Computed values

Within SevenNet-0 (machine-learned potential), A15 V3Co (+1.6% biaxial (001) strain at constant perpendicular cell length) is found to have an E(ε) − E(0) of 7.617 meV/atom and a mean in-plane normal stress in the tension-positive convention of 5.774 GPa.

Within SevenNet-l3i5+D3(BJ) (machine-learned potential), Ga2SiO5 in Pnnm (under biaxial strain of -0.5% in the (010) plane) is found to have a mean atomic volume of 11.8 A^3/atom.

Zr3Mo3Si2 in R32 (+2% biaxial strain in the (0001) plane, other dimensions held) was studied in PBEsol, where its mean nearest-neighbour distance equals 2.635 Å, its minimum first-shell coordination distance d_min of Mo equals 2.586 Å and its longest center-to-vertex distance in the Mo coordination polyhedron equals 3.221 Å.

In5GaP6 in Pm (ε_[010] = -3%, uniaxial) was studied in HSE06@PBE, where its theoretical lowest direct bandgap equals 1.419 eV.

Within MACE-MPA-0 (machine-learned potential), Ba3GeO4 in Pm-3m is found to have a formation energy from the elements of -2.03 eV/atom.

Within BLYP, TiNiAl2 in I4/mmm (ε_[001] = +3%, uniaxial) is found to have a theoretical band gap of 0.00 eV.

Within PBE, ordered NaCaSb0.5As0.5 in Pmm2 is found to have a formation energy from the elements of -0.52 eV/atom.

A sheet of GaS (+1.5% uniaxial strain in its plane, at right angles to a shortest lattice vector) was studied in PBE, where its CBM depth below vacuum equals 4.04 eV.

CaPbHf2O6 in P4/mmm was studied in PBEsol, where its lattice parameter along the a axis equals 4.082 Å, its c-axis length equals 8.172 Å, its calculated density equals 8.540 g/cm³ and its mean nearest-neighbour distance equals 2.201 Å.

Within MACE-MPA-0 (machine-learned potential), In3Cu5O4 in C2/m is found to have a softest optical mode frequency at q = 0 (negative if unstable) of -54.96 cm^-1.

Within MACE-MPA-0 (machine-learned potential), SbNbBi2I2 in P-6m2 (remark: doubtful: it includes the strain energy of another functional's geometry) is found to have a formation energy from the elements of 0.13 eV/atom.

NbWV2O8 in P2/m (+1.5% uniaxial strain along [100]) was studied in PBE, where its mean atomic volume equals 11.1 A^3/atom.